DFT results

Rh3PtGa2 (space group P2/m), neutral O interstitial, 24-atom cell | r2SCAN | largest shift of a host atom 0.296 Å
LaPd3In2 (space group P63/mmc, hexagonal), neutral native La interstitial, 36 atoms/cell | r2SCAN | largest shift of a host atom 0.562 Å
Y6AlSb2 (space group P-62m, hexagonal), neutral C interstitial, 27 atoms/cell | r2SCAN | largest shift of a host atom 0.629 Å
VMo2NbSe8 (space group P-6m2, hexagonal), neutral H interstitial, 36 atoms/cell | rVV10 | largest shift of a host atom 0.086 Å